DFT results

According to SevenNet-l3i5 (machine-learned potential), Al<sub>2</sub>AgAuO<sub>4</sub> (P-6m2) (remark: without LO-TO splitting) has a highest Γ-point phonon frequency of 668 cm^-1.
According to r²SCAN, CuGaCl<sub>4</sub> (I-4) (remark: doubtful) has a hole effective mass m<sub>h</sub>* harmonically averaged over directions of 5.341 m_0.
According to LDA, Rb2TlAuH6 (Fm-3m) has a density of states within about 0.2 eV of the Fermi energy of 0.181 states/eV per atom.
According to Stillinger-Weber (force field), Hg3Zn2STe4 (R3m) has an average volume per atom of 29.3 A^3/atom.
At the EAM (force field) level, Ti<sub>3</sub>MoCo<sub>2</sub>Cu<sub>2</sub> (P4mm) shows a bulk elastic modulus of 126 GPa.
According to r²SCAN, BaHfSb2O8 (C2/m) (+1.5% biaxial strain in the (001) plane, other dimensions held) has an E(ε) − E(0) of 2.552 meV atom⁻¹ and an average in-plane stress (tensile positive) of 1.899 GPa.
According to r²SCAN, Ru3Pd3Al5Sn (Cmm2) (+1% biaxial strain in the (001) plane) has a longest Al bond length in the first coordination shell of 3.181 Å and an ε<sub>zz</sub> (z normal to the (001) plane) of -0.812 %.
At the HSE06 level, GaB<sub>5</sub>P<sub>6</sub> (P3m1) (remark: doubtful: it includes the strain energy of another functional's geometry) shows a ΔE<sub>f</sub> of -0.32 eV/atom.
According to HSE06, ZnSnSSe (P63mc) (-1% biaxial strain in the (0001) plane) has a calculated lowest direct bandgap of 1.468 eV.
At the r2SCAN+rVV10 level, HfMo2Se4Te2 (P3m1) shows an average volume per atom of 24.4 A^3/atom.
At the r²SCAN level, Ga<sub>2</sub>CO (R-3m) shows a density of 6.298 g/cm³, an average nearest-neighbour interatomic distance of 2.033 Å, a cell parameter a of 3.160 Å, a unit-cell parameter c of 30.64 Å and a mean first-shell distance at the Ga site of 2.098 Å.
At the r2SCAN+D3(BJ) level, C<sub>4</sub>H<sub>15</sub>B<sub>11</sub>Br<sub>6</sub>Sn (P-1) shows an average volume per atom of 13.5 A^3/atom.